hexagonal CuBa (No. 194) was studied in r2SCAN+rVV10, where its magnetization M equals 0.00 μB/atom. rhombohedral W3TaZrHf (No. 160) was studied in DFT-r2SCAN, where its magnetization M equals 0.00 μB/atom. Within DFT-HSE06, SNAS (NbAl3Sr3Si2O14) is found to have a magnetization M of 0.00 μB/atom. trigonal Ni7Fe2 (No. 162) was studied in DFT-r2SCAN, where its magnetization M equals 1.19 μB/atom. Within r2SCAN+rVV10, rhombohedral Ga4HgAs4Se (No. 160) is found to have a magnetization M of 0.00 μB/atom. tetragonal NbZr3O (No. 127) was studied in DFT-r2SCAN, where its magnetization M equals 0.00 μB/atom. hexagonal SnCdGd (No. 194) was studied in DFT-r2SCAN, where its magnetization M equals 0.00 μB/atom. Ca2Pd2Cd (C2/c) was studied in DFT-r2SCAN, where its magnetization M equals 0.00 μB/atom. Within r2SCAN+rVV10, trigonal Bi2Th3As (No. 164) is found to have a magnetization M of 0.00 μB/atom. cubic In8Pd6Li (No. 221) was studied in DFT-r2SCAN, where its magnetization M equals 0.00 μB/atom. Within DFT-r2SCAN, monoclinic Mo3Tm2Si4 (No. 14) (remark: 4f moments left out) is found to have a magnetization M of 0.00 μB/atom. hexagonal Sc2SbS (No. 194) was studied in DFT-r2SCAN, where its magnetization M equals 0.00 μB/atom.